DFT results

tetragonal RhFe$_{3}$ (P4/mmm, no. 123) was studied in r2SCAN meta-GGA, where its interband ε2 (0.5 eV) equals 47, its interband ε2 (0.75 eV) equals 43, its interband ε2 (1 eV) equals 35, its interband ε2 (1.25 eV) equals 29, its interband ε2 (1.5 eV) equals 25 and its interband ε2 (2 eV) equals 24. tetragonal Y$_{2}$Ca (I4/mmm, no. 139) was studied in r2SCAN meta-GGA, where its interband ε2 (0.5 eV) equals 49, its interband ε2 (0.75 eV) equals 31, its interband ε2 (1 eV) equals 31, its interband ε2 (1.25 eV) equals 32, its interband ε2 (1.5 eV) equals 22 and its interband ε2 (2 eV) equals 15. Ca2Zn3Al6 (P-62m) was studied in r2SCAN meta-GGA, where its interband ε2 (3 eV) equals 20 and its interband ε2 (5 eV) equals 3.9. Within r2SCAN meta-GGA, monoclinic Nb$_{2}$Ti$_{5}$ (C2/c, no. 15) is found to have an interband ε2 (0.5 eV) of 93, an interband ε2 (0.75 eV) of 59, an interband ε2 (1 eV) of 50, an interband ε2 (1.25 eV) of 38, an interband ε2 (1.5 eV) of 33 and an interband ε2 (2 eV) of 27. Within r2SCAN meta-GGA, monoclinic ZnIr$_{2}$La$_{2}$ (C2/c, no. 15) is found to have an interband ε2 (0.5 eV) of 76, an interband ε2 (0.75 eV) of 40, an interband ε2 (1 eV) of 26, an interband ε2 (1.25 eV) of 25, an interband ε2 (1.5 eV) of 25 and an interband ε2 (2 eV) of 19. Pd4Au4Bi (I4/mmm) was studied in r2SCAN meta-GGA, where its interband ε2 (3 eV) equals 11 and its interband ε2 (5 eV) equals 6.0. Sc6ZrS8 (Fm-3m) was studied in r2SCAN meta-GGA, where its interband ε2 (0.5 eV) equals 40, its interband ε2 (0.75 eV) equals 16, its interband ε2 (1 eV) equals 5.1, its interband ε2 (1.25 eV) equals 3.3, its interband ε2 (1.5 eV) equals 4.1 and its interband ε2 (2 eV) equals 2.0. Within r2SCAN meta-GGA, monoclinic CuPd$_{3}$Te (P2$_{1}$/m, no. 11) is found to have an interband ε2 (3 eV) of 10 and an interband ε2 (5 eV) of 6.3. Within r2SCAN meta-GGA, CaMgNi3B (P6/mmm) is found to have an interband ε2 (3 eV) of 8.0 and an interband ε2 (5 eV) of 5.2. Within r2SCAN meta-GGA, Hf3NiGa2Al3 (P-62m) is found to have an interband ε2 (0.5 eV) of 41, an interband ε2 (0.75 eV) of 19, an interband ε2 (1 eV) of 25, an interband ε2 (1.25 eV) of 24, an interband ε2 (1.5 eV) of 22 and an interband ε2 (2 eV) of 24. VMoCrMn (F-43m) was studied in r2SCAN meta-GGA, where its interband ε2 (0.5 eV) equals 35, its interband ε2 (0.75 eV) equals 47, its interband ε2 (1 eV) equals 43, its interband ε2 (1.25 eV) equals 34, its interband ε2 (1.5 eV) equals 28 and its interband ε2 (2 eV) equals 32. Within r2SCAN meta-GGA, LaPd3Al5 (Cmcm) is found to have an interband ε2 (0.5 eV) of 85, an interband ε2 (0.75 eV) of 61, an interband ε2 (1 eV) of 43, an interband ε2 (1.25 eV) of 28, an interband ε2 (1.5 eV) of 18 and an interband ε2 (2 eV) of 12. Within r2SCAN meta-GGA, tetragonal YB$_{2}$C$_{2}$ (P4/mbm, no. 127) is found to have an interband ε2 (3 eV) of 4.8 and an interband ε2 (5 eV) of 4.6. tetragonal Cu$_{2}$LaSb$_{2}$O$_{4}$Te$_{2}$ (I4/mmm, no. 139) was studied in r2SCAN+rVV10, where its interband ε2 (3 eV) equals 5.0 and its interband ε2 (5 eV) equals 5.2. Within r2SCAN meta-GGA, orthorhombic Pt$_{14}$RhSb (Cmmm, no. 65) is found to have an interband ε2 (0.5 eV) of 133, an interband ε2 (0.75 eV) of 70, an interband ε2 (1 eV) of 46, an interband ε2 (1.25 eV) of 34, an interband ε2 (1.5 eV) of 28 and an interband ε2 (2 eV) of 19. Within r2SCAN+rVV10, cubic Ba$_{3}$SiO (Pm-3m, no. 221) is found to have an interband ε2 (3 eV) of 7.4 and an interband ε2 (5 eV) of 3.8.